CuAlSTe (Cc)
functional: rSCAN
conduction-band effective mass: 0.18 m_0

GaAlSe₃ (C2/m), 2D sheet, 2 layers
functional: rev-vdW-DF2
conduction-band effective mass: 0.20 m_0

Zr3Mn3Ir3Si2Ge (Imm2)
functional: HSE
remark: doubtful
conduction-band effective mass: 1.05 m_0

Rb₂CdSnTe₄ (I-42m)
functional: GGA-PBEsol
conduction-band effective mass: 0.30 m_0

AsNO (Cc)
functional: mBJ
conduction-band effective mass: 0.77 m_0

CdHg₅O₆ (P-1)
functional: PBEsol+D3
conduction-band effective mass: 1.01 m_0

Al2Te5 (Cmc21)
functional: r²SCAN+rVV10
conduction-band effective mass: 0.35 m_0

SrH₂PbO₂Br₂ (Cm)
functional: TM
conduction-band effective mass: 0.59 m_0